When an O atom (bonded to 2 In, 1 Ga and 1 Zn; 3.20 Å from the defect) at an O vacancy (charge 0; the missing O was bonded to 1 In, 2 Ga and 1 Zn; nearest metals Zn at 1.5 Å, Ga at 1.7 Å, Ga at 2.3 Å, In at 2.4 Å and Ga at 3.7 Å) in low-density amorphous structure of InGaZnO4 at 5.53 grams per cubic centimetre is calculated with DFT (r2SCAN) (remark: such values missed their lab check; a learned potential made the glass), the ¹⁷O C_Q is 4.08 MHz and the EFG asymmetry parameter η is 0.79.